Relaxed structures from a DFT study of these cases:
- Sn in place of one Si atom in the top plane of the Ni/Si-terminated NiSi(010) surface; axes b < a < c
- Sn in place of one Si atom 1.6 Å below the Ni/Si-terminated NiSi(010) surface; axes b < a < c
- Sn in place of one Si atom 3.3 Å below the Ni/Si-terminated NiSi(010) surface; axes b < a < c
- Sn in place of one Si atom 5.0 Å below the Ni/Si-terminated NiSi(010) surface; axes b < a < c

They can include metastable forms, forms that only their symmetry keeps from distorting, and reference structures, such as a clean host or a free molecule. Many lattices were held, and may come from another functional. Learned potentials proposed many of the starting structures, and made any amorphous part.

A slab (28 Ni, 27 Si and 1 Sn atoms), relaxed in rev-vdW-DF2 with the first 16 atoms held:
56
Lattice="7.6088 0 0 -0.6272 7.5829 0 0 0 23.6" pbc="T T F"
Ni 6.301 1.15 5.5
Ni 0.941 2.583 5.5
Si 3.208 2.787 5.5
Si 6.317 3.427 5.5
Ni 2.183 4.942 5.5
Ni 4.431 6.374 5.5
Si 6.699 6.578 5.5
Si 2.199 7.218 5.5
Si 4.782 0.365 7.181
Si 0.283 1.005 7.181
Ni 2.55 1.209 7.181
Ni 4.799 2.641 7.181
Si 0.664 4.156 7.181
Si 3.774 4.796 7.181
Ni 6.041 5 7.181
Ni 0.681 6.433 7.181
Si 3.195 2.789 8.838
Si 6.322 3.413 8.835
Si 6.686 6.586 8.835
Si 2.206 7.208 8.838
Ni 6.29 1.141 8.869
Ni 0.93 2.571 8.87
Ni 2.174 4.932 8.879
Ni 4.422 6.364 8.87
Si 4.768 0.37 10.526
Si 0.286 0.99 10.529
Ni 2.556 1.209 10.522
Ni 4.799 2.647 10.523
Si 0.642 4.149 10.53
Si 3.786 4.772 10.523
Ni 6.05 4.999 10.515
Ni 0.678 6.438 10.511
Ni 6.292 1.144 12.184
Ni 0.923 2.567 12.201
Si 3.191 2.788 12.205
Si 6.306 3.415 12.209
Ni 2.179 4.93 12.15
Ni 4.428 6.37 12.174
Si 6.692 6.587 12.2
Si 2.219 7.212 12.192
Si 0.637 4.185 13.848
Ni 6.036 5.006 13.828
Ni 0.709 6.442 13.799
Si 4.817 0.375 13.884
Si 0.276 0.926 13.897
Ni 2.558 1.19 13.869
Ni 4.768 2.654 13.876
Si 3.763 4.823 13.874
Ni 6.287 1.139 15.433
Ni 0.902 2.547 15.365
Ni 2.104 4.935 15.418
Ni 4.376 6.369 15.429
Si 3.142 2.882 15.484
Si 6.377 3.424 15.492
Si 2.269 7.194 15.501
Sn 6.909 6.424 16.128

A slab (28 Ni, 27 Si and 1 Sn atoms), relaxed in rev-vdW-DF2 with the first 16 atoms held:
56
Lattice="7.6088 0 0 -0.6272 7.5829 0 0 0 23.6" pbc="T T F"
Ni 6.301 1.15 5.5
Ni 0.941 2.583 5.5
Si 3.208 2.787 5.5
Si 6.317 3.427 5.5
Ni 2.183 4.942 5.5
Ni 4.431 6.374 5.5
Si 6.699 6.578 5.5
Si 2.199 7.218 5.5
Si 4.782 0.365 7.181
Si 0.283 1.005 7.181
Ni 2.55 1.209 7.181
Ni 4.799 2.641 7.181
Si 0.664 4.156 7.181
Si 3.774 4.796 7.181
Ni 6.041 5 7.181
Ni 0.681 6.433 7.181
Si 3.201 2.784 8.838
Si 6.323 3.41 8.834
Si 6.686 6.586 8.834
Si 2.205 7.213 8.842
Ni 6.291 1.141 8.876
Ni 0.937 2.574 8.866
Ni 2.171 4.932 8.865
Ni 4.419 6.365 8.881
Si 4.755 0.374 10.534
Si 0.319 0.991 10.505
Ni 2.568 1.222 10.539
Ni 4.794 2.649 10.538
Si 0.639 4.155 10.524
Si 3.762 4.74 10.51
Ni 6.046 4.993 10.499
Ni 0.682 6.437 10.512
Ni 6.352 1.183 12.105
Ni 4.414 6.3 12.081
Ni 0.934 2.593 12.2
Si 6.304 3.448 12.216
Ni 2.158 4.929 12.179
Si 6.679 6.591 12.19
Si 2.156 7.21 12.222
Si 3.203 2.777 12.267
Si 0.253 1.041 13.927
Ni 4.795 2.796 13.949
Si 0.633 4.178 13.883
Si 3.745 4.868 13.892
Ni 6.037 5.034 13.879
Ni 0.624 6.452 13.895
Sn 4.907 0.325 14.028
Ni 2.498 1.19 13.95
Ni 0.914 2.629 15.472
Si 3.157 2.896 15.538
Ni 2.106 4.913 15.458
Si 6.384 3.53 15.635
Si 6.672 6.635 15.636
Ni 6.485 1.222 15.695
Ni 4.41 6.112 15.701
Si 2.16 7.145 15.655

A slab (28 Ni, 27 Si and 1 Sn atoms), relaxed in rev-vdW-DF2 with the first 16 atoms held:
56
Lattice="7.6088 0 0 -0.6272 7.5829 0 0 0 23.6" pbc="T T F"
Ni 6.301 1.15 5.5
Ni 0.941 2.583 5.5
Si 3.208 2.787 5.5
Si 6.317 3.427 5.5
Ni 2.183 4.942 5.5
Ni 4.431 6.374 5.5
Si 6.699 6.578 5.5
Si 2.199 7.218 5.5
Si 4.782 0.365 7.181
Si 0.283 1.005 7.181
Ni 2.55 1.209 7.181
Ni 4.799 2.641 7.181
Si 0.664 4.156 7.181
Si 3.774 4.796 7.181
Ni 6.041 5 7.181
Ni 0.681 6.433 7.181
Si 3.199 2.794 8.834
Si 6.326 3.414 8.838
Si 6.684 6.577 8.841
Si 2.207 7.205 8.836
Ni 6.287 1.137 8.869
Ni 0.935 2.576 8.861
Ni 2.177 4.93 8.875
Ni 4.419 6.36 8.874
Si 4.745 0.35 10.541
Si 0.289 1.009 10.517
Ni 2.557 1.213 10.501
Ni 4.793 2.633 10.518
Si 0.656 4.167 10.534
Si 3.782 4.771 10.539
Ni 6.053 4.992 10.523
Ni 0.681 6.452 10.523
Ni 6.268 1.122 12.132
Ni 0.97 2.603 12.174
Si 6.329 3.35 12.174
Ni 2.191 4.939 12.194
Ni 4.412 6.362 12.196
Si 6.671 6.599 12.187
Si 2.21 7.249 12.231
Si 3.252 2.723 12.256
Si 3.877 4.767 13.74
Ni 6.145 4.936 13.726
Si 0.252 1.027 13.756
Ni 0.639 6.479 13.836
Ni 2.514 1.241 13.895
Ni 4.78 2.599 14.036
Si 0.778 4.162 13.973
Sn 3.94 7.522 14.706
Ni 2.339 5.395 15.273
Ni 1.026 2.469 15.544
Si 6.509 3.305 15.539
Ni 6.661 1.007 15.621
Si 3.116 3.205 15.634
Si 6.48 6.331 15.579
Ni 4.828 4.732 15.847
Si 1.465 0.154 15.907

A slab (28 Ni, 27 Si and 1 Sn atoms), relaxed in rev-vdW-DF2 with the first 16 atoms held:
56
Lattice="7.6088 0 0 -0.6272 7.5829 0 0 0 23.6" pbc="T T F"
Ni 6.301 1.15 5.5
Ni 0.941 2.583 5.5
Si 3.208 2.787 5.5
Si 6.317 3.427 5.5
Ni 2.183 4.942 5.5
Ni 4.431 6.374 5.5
Si 6.699 6.578 5.5
Si 2.199 7.218 5.5
Si 4.782 0.365 7.181
Si 0.283 1.005 7.181
Ni 2.55 1.209 7.181
Ni 4.799 2.641 7.181
Si 0.664 4.156 7.181
Si 3.774 4.796 7.181
Ni 6.041 5 7.181
Ni 0.681 6.433 7.181
Si 3.194 2.792 8.845
Si 6.351 3.434 8.823
Si 6.691 6.583 8.842
Si 2.205 7.175 8.817
Ni 6.298 1.139 8.855
Ni 0.927 2.577 8.89
Ni 2.166 4.919 8.886
Ni 4.427 6.366 8.868
Ni 2.514 1.134 10.442
Ni 4.878 2.663 10.424
Si 4.763 0.376 10.528
Si 0.242 0.982 10.544
Si 3.781 4.838 10.535
Ni 6.049 5.02 10.543
Si 0.641 4.164 10.569
Ni 0.655 6.44 10.552
Ni 6.263 1.137 12.239
Ni 0.78 2.562 12.215
Ni 2.163 5.012 12.225
Ni 4.408 6.411 12.237
Sn 3.236 2.697 12.295
Si 6.253 3.438 12.262
Si 6.679 6.574 12.258
Si 2.167 7.253 12.269
Si 0.654 4.156 13.91
Ni 0.643 6.428 13.934
Si 4.811 0.377 14.019
Si 0.254 0.997 13.959
Si 3.78 4.886 13.988
Ni 6.053 5.012 13.953
Ni 2.53 1.091 14.103
Ni 4.893 2.677 14.139
Ni 0.924 2.561 15.491
Ni 2.126 4.884 15.509
Ni 6.328 1.124 15.575
Si 3.162 2.854 15.597
Ni 4.43 6.36 15.575
Si 6.698 6.628 15.64
Si 6.46 3.454 15.671
Si 2.263 7.111 15.672

A slab (28 Ni, 27 Si and 1 Sn atoms), relaxed in rev-vdW-DF2 with the first 16 atoms held:
56
Lattice="7.6088 0 0 -0.6272 7.5829 0 0 0 23.6" pbc="T T F"
Ni 6.301 1.15 5.5
Ni 0.941 2.583 5.5
Si 3.208 2.787 5.5
Si 6.317 3.427 5.5
Ni 2.183 4.942 5.5
Ni 4.431 6.374 5.5
Si 6.699 6.578 5.5
Si 2.199 7.218 5.5
Si 4.782 0.365 7.181
Si 0.283 1.005 7.181
Ni 2.55 1.209 7.181
Ni 4.799 2.641 7.181
Si 0.664 4.156 7.181
Si 3.774 4.796 7.181
Ni 6.041 5 7.181
Ni 0.681 6.433 7.181
Ni 0.924 2.501 8.789
Ni 2.238 4.986 8.81
Ni 6.275 1.142 8.899
Si 3.191 2.791 8.853
Si 6.25 3.418 8.852
Ni 4.416 6.398 8.903
Si 6.685 6.583 8.876
Si 2.192 7.256 8.867
Si 4.766 0.38 10.586
Si 0.255 1.056 10.595
Ni 2.555 1.244 10.594
Ni 4.751 2.666 10.592
Sn 0.723 4.139 10.618
Si 3.725 4.823 10.602
Ni 5.959 5.02 10.583
Ni 0.674 6.596 10.579
Ni 6.269 1.142 12.278
Si 3.189 2.783 12.34
Si 6.235 3.418 12.331
Ni 4.421 6.402 12.269
Si 6.687 6.59 12.275
Si 2.194 7.258 12.309
Ni 0.92 2.484 12.438
Ni 2.258 4.989 12.412
Si 4.793 0.364 14.005
Si 0.249 0.956 14.03
Ni 2.551 1.179 14.021
Ni 4.78 2.64 14.008
Si 0.648 4.178 13.998
Si 3.827 4.817 14.039
Ni 6.062 5.017 13.985
Ni 0.66 6.449 13.979
Ni 0.904 2.558 15.516
Ni 2.158 4.925 15.53
Ni 6.266 1.125 15.583
Si 3.15 2.859 15.621
Si 6.378 3.404 15.632
Ni 4.424 6.367 15.583
Si 2.276 7.181 15.641
Si 6.682 6.64 15.689
